First-principles data

When an O atom (bonded to 1 In, 1 Ga and 1 Zn; 2.07 Å from the defect) at an O vacancy holding two H (charge +2; as one H on metal and a hydroxyl; the missing O was bonded to 2 Ga and 2 Zn; nearest metals Ga at 1.8 Å, Ga at 1.9 Å, Zn at 2.6 Å, Zn at 3.4 Å and Zn at 3.6 Å) in amorphous InGaZnO4 with a low mass density of 5.24 g cm⁻³ is calculated with DFT (r2SCAN) (remark: such values missed their lab check; a learned potential made the glass; includes a lasting rearrangement of the glass), the NQCC C_Q for ¹⁷O is 3.28 MHz and the quadrupolar asymmetry parameter η_Q is 0.38.